First-principles data

ωB97M-V//ωB97X-D3(BJ) run on gaseous LuI, name: lutetium monoiodide (remark: more diffuse functions might bind the anion more) finished: negative-ion energy change on relaxing from the neutral's geometry = -0.09 eV
rev-vdW-DF2 run on CH3C(CH)(CH3)N adsorbed on the Si-terminated (10-11) surface of hexagonal MoSi2 (remark: this method missed its lab check) finished: formation energy taking CH4(g), NH3(g) and H2(g) as reference states = 2.50 eV
PBEsol on HSE06 geometries run on zinc(II) oxide, substitutional ruthenium on the zinc site, charge +3, spin 1/2, about Cs symmetry, nucleus: Ru with 5 O at 1.77 to 2.08 Å, part of the defect and with the most spin (remark: not checked against measurements) finished: ¹⁰¹Ru NQCC (eQV_zz/h) = -251 MHz
r2SCAN+rVV10 run on SiO2(101) (α-cristobalite, 4.9 NH2 nm⁻²), surface N atom (bonded to H and Si, and to Hf of the adsorbate; accepting an H bond from N; level with the adsorbate-free surface's top heavy atom) beside the adsorbed product of the step N-H* + Hf(NEtMe)4 → N-Hf(NEtMe)3* + HNEtMe, surface concentration Γ = 0.61 nm⁻² (remark: one of several forms of this termination; the surface is metastable, as it has a lower form; the product may have lower forms) finished: N–H bond length = 1.02 Å, N–Si bond length = 1.69 Å, N(surface)-Hf(adsorbate) bond distance = 2.11 Å, acceptor···H separation in the H bond accepted from N–H = 2.39 Å
r²SCAN run on In-Ga-Zn oxide (amorphous, 2:1:1 metal atomic ratio), O atom (bonded to 1 In, 1 Ga and 1 Zn; 2.80 Å from the defect) at an O vacancy (charge +2; the missing O was bonded to 4 In; nearest metals In at 2.1 Å, In at 2.5 Å, In at 2.6 Å, In at 2.7 Å and Zn at 3.6 Å) (remark: such values missed their lab check; a learned potential made the glass) finished: ¹⁷O quadrupolar coupling constant C_Q = 3.69 MHz, asymmetry η_Q of the quadrupole coupling tensor = 0.21
HSE run on Si substitutional at the S site of freestanding single-layer 1T-SnS2 (remark: a further charge may be stable) finished: preferred charge state when the Fermi level lies at the middle of the band gap = 1 e, maximum stable defect charge q_max = 2 e, minimum stable defect charge q_min = -1 e
LAK run on LaPd2Ge2 (I4/mmm), crystal structure from r2SCAN finished: Sharvin conductance per unit area through the (001) plane = 0.735 ×10¹⁵ S/m², Sharvin conductance per unit area through the (100) plane = 0.515 ×10¹⁵ S/m², Sharvin conductance per unit area through the (110) plane = 0.512 ×10¹⁵ S/m², Sharvin conductance per unit area through the (101) plane = 0.576 ×10¹⁵ S/m², Sharvin conductance per unit area through the (111) plane = 0.542 ×10¹⁵ S/m²
r2SCAN+rVV10 run on fluorinated bixbyite In2O3(111), with 3.4 bridging F per nm², after replacing 0.6 O per nm² by 2 F each, reaction O(surface) + F2(g) → 2 F(surface) + 1/2 O2(g), 1.78 nm² cell (remark: not checked against measurements) finished: mean differential reaction energy over the range from zero to this coverage = -4.78 eV